| crystal | symmetry | case | method | result |
|---|---|---|---|---|
| BaSb2Se4 | P21/c, No. 14 | 121Sb nuclear gamma resonance (NGR) spectrum | r²SCAN+rVV10 | ⟨δ⟩ relative to InSb -5.40 mm/s |
| K2TcI2Cl4 | C2/m, No. 12 | - | r²SCAN+rVV10 | hole eff. mass (25° from [101]) 1.6 m0; hole effective mass along the b axis 5.0 m0; hole eff. mass (8° from [10−1]) 6.6 m0 |
| La2MgGa3Al4 | P-4m2, No. 115 | - | r2SCAN | maximum ρλ over the transport axes 19.6 ×10⁻¹⁶ Ω m² |
| MgHf | P4/nmm, No. 129 | - | r2SCAN | atomic volume 22 Å^3/atom |
| CsC4O2N2H3S | C2/m, No. 12 | - | r2SCAN | absolute value of eQV_zz/h at the oxygen nucleus 7.56 MHz; highest O NQR frequency 2.03 MHz; N-site Vzz -5.45 ×10²¹ V/m²; ηQ(N) 0.62; absolute value of eQV_zz/h at the nitrogen nucleus 2.69 MHz; highest N NQR frequency 2.44 MHz |
| NbAu8 | I4/mmm, No. 139 | - | r2SCAN | reflectance at 450 nm 51 %; reflectance at 550 nm 60 %; reflectance at 633 nm 65 %; reflectance at 650 nm 67 % |
| ZrTiMoO6 | Pc, No. 7 | - | r²SCAN+U | closest Ti–O contact distance 1.92 Å; closest Mo–O contact distance 2.01 Å; closest Zr–O contact distance 2.07 Å |
| TaNb4Se2S2 | C2/m, No. 12 | - | r2SCAN | maximum ρλ over the transport axes 29.0 ×10⁻¹⁶ Ω m² |
| Ti6IrPd | I4/mmm, No. 139 | - | r2SCAN | average Bader volume per Ti atom 13.7 Å³; average Bader volume per Ir atom 24.4 Å³; average Bader volume per Pd atom 20.2 Å³ |
| Ca2N2Se | P-1, No. 2 | - | r2SCAN | splitting between the top valence band and the next same-spin band 0.05 eV |
| C4H14F4N2O2V | P-1, No. 2 | - | r²SCAN+rVV10 | net magnetic moment μ 0.0 Bohr magnetons per atom |
| PdPt3Ag2 | P-3m1 | - | r2SCAN | computed band gap including spin-orbit coupling 0.00 eV |
| Mn2Pd8In | C2/m, No. 12 | - | r2SCAN | Mn 3d PDOS per atom integrated over occupied states 5.4; Mn 3d-band center vs. EF (occupied states) -3.19 eV; Pd 4d PDOS per atom integrated over occupied states 9.4; Pd 4d-band center vs. EF (occupied states) -2.68 eV; In 5s PDOS per atom integrated over occupied states 1.1; In 5s-band center vs. EF (occupied states) -6.31 eV |
| RbAg2F3 | Pmmn, No. 59 | - | r2SCAN | Rb 4p PDOS per atom integrated over occupied states 6.0; mean energy of the filled rubidium 4p states measured from the valence band edge -9.63 eV; Ag 4d PDOS per atom integrated over occupied states 9.9; mean energy of the filled silver 4d states measured from the valence band edge -1.85 eV; F 2p PDOS per atom integrated over occupied states 5.7; mean energy of the filled fluorine 2p states measured from the valence band edge -3.85 eV |
| BaSrSiO4 | P212121, No. 19 | - | r2SCAN | closest Si–O contact distance 1.62 Å; closest Sr–O contact distance 2.52 Å; closest Ba–O contact distance 2.55 Å |
| WCr5 | Cmmm | - | r2SCAN | elastic constant C11 302 GPa; elastic constant C12 89.5 GPa; elastic constant C13 41.4 GPa; elastic constant C22 297 GPa; elastic constant C23 36.6 GPa; elastic constant C33 349 GPa |